First-principles data

Crystal & Space group & Case & Method & Remark & Result \\
\hline
FeRhAs & P21/m & - & r2SCAN + SOC & - & magnetocrystalline anisotropy constant 0.14 MJ/m³; magnetocrystalline anisotropy (MCA) 0.036 meV per magnetic atom \\
Rb2LiHg3F12 & R-3 & - & r²SCAN & - & electron effective mass m* 20.00 mₑ \\
ScAuIn2 & P4/mmm & - & r²SCAN & - & zz component of the Au electric-field-gradient tensor in its principal axis system 5.88 ×10²¹ V/m²; asymmetry parameter of the electric field gradient at Au 0.00 \\
Lu2Ru0.5Sn1.5O7 & Fd-3m & configurationally random alloy & r²SCAN & - & mean absolute spin magnetic moment within Ru atomic spheres 1.23 μ_B \\
Fe2Ni3Rh4 & C2/m & - & r2SCAN + SOC & - & magnetocrystalline anisotropy constant 0.71 MJ/m³; magnetocrystalline anisotropy (MCA) 0.10 meV per magnetic atom; μ₀H_a 1.5 T; κ (magnetic hardness) 0.77; theoretical (BH)_max 302 kJ/m³ \\
CdO & P3m1 & p-type transport & HSE06 + SOC & - & Seebeck coefficient α for a doping density of 1e+18/cm³ at room temperature 612 μV/K; Seebeck coefficient α for a doping density of 1e+19/cm³ at room temperature 415 μV/K; Seebeck coefficient α for a doping density of 1e+20/cm³ at room temperature 228 μV/K; Seebeck coefficient α for a doping density of 1e+21/cm³ at room temperature 88 μV/K \\
Nb2O5 & P1 & Cl_{O} center, Wyckoff position 1a at (0.62, 0.4, 0.85), chemical potentials most favourable to the defect & r2SCAN with HSE06 band edges & further charges may be stable & charge-state +1 formation energy (EF at the VB maximum) -1.54 eV; charge-state 0 formation energy (EF at the VB maximum) 1.35 eV \\
SbAsTeSe2 & R3m & p-type transport & r2SCAN + SOC & The undoped crystal's own electrons and holes change the coefficient by 10 μV/K or more up to 10¹⁹ per cm³ at 600 K and up to 10²⁰ at 900 K, and the second set's often at heavier doping and lower temperature too. Those values hang on the gap, and on giving electrons and holes the same relaxation time. r2SCAN usually makes a gap too narrow. HSE06 gives these bands a gap of 0.32 eV & Seebeck coefficient α for a doping density of 1e+18/cm³ at 900 K 8 μV/K \\
BiScS3 & P21/m & Pb_{Bi} center, optimal growth conditions for forming the defect & r2SCAN+rVV10 with HSE06 band edges & further charges may be stable & charge-state +3 formation energy (EF at the VB maximum) 1.18 eV \\
NaOs2F11 & I4/mcm & - & r²SCAN & - & absolute value of the nuclear quadrupole coupling constant of osmium 562 MHz; highest ν_NQR(Os) 281 MHz \\
full-Heusler Fe2TiSi & - & electrons in the conduction band & HSE06 + SOC & - & Seebeck coefficient α for a doping density of 1e+18/cm³ at 900 K -865 μV/K; Seebeck coefficient α for a doping density of 1e+19/cm³ at 900 K -667 μV/K; Seebeck coefficient α for a doping density of 1e+20/cm³ at 900 K -470 μV/K; Seebeck coefficient α for a doping density of 1e+21/cm³ at 900 K -283 μV/K \\
GaAs/In0.25Al0.75As0.25P0.75 interface, pseudomorphic on GaAs(001) & - & - & HSE06 + SOC & - & conduction-band edge of In0.25Al0.75As0.25P0.75 above that of GaAs 0.046 eV \\